| Crystal | Space group | System | Method | Density of states within about 0.4 eV of the Fermi energy [states/eV per atom] |
|---|---|---|---|---|
| monoclinic Pd2CoNiGe2Si2 | Pm | (1,1) superlattice | r²SCAN | 0.283 |
| trigonal BaSrPt2As2 | P-3m1 | (1,1) superlattice | PBE | 0.548 |